DFT results

SnIn₅Ni₂Sr₂ (space group #5) by r2SCAN+rVV10 (remark: doubtful) => formation energy referenced to the I4mm phases of SrNiSn₃ and SrNiIn₃ -12.37 meV atom⁻¹
Sn₃In₃Ni₂Sr₂ (space group #5) by vdW-DF3-opt1 (remark: doubtful: it includes the strain energy of another functional's geometry) => formation energy referenced to the I4mm phases of SrNiSn₃ and SrNiIn₃ -15.60 meV atom⁻¹
Sr2Ni2InSn5 (space group Amm2) by DFT-r2SCAN (remark: doubtful) => formation energy referenced to the I4mm phases of SrNiSn₃ and SrNiIn₃ -10.94 meV atom⁻¹